compound; space group; system; theory; remark; A_iso(¹³C) [MHz]; ¹³C anisotropic hyperfine parameter b (A∥ = a + 2b) [MHz]; atomic spin population (Voronoi partitioning) [electrons]
4H-SiC; P63mc; interstitial Mo, 4H polytype, charge +2, spin 1, about Cs symmetry, nucleus: C with 4 Si at 1.85 to 2.04 Å and 1 Mo at 2.17 Å, 2.17 Å from the atom with the most spin, mean of 2 alike; DD-PBE0 on HSE06 geometries; the ground state is unsure; 0.10; 4.53; 0.106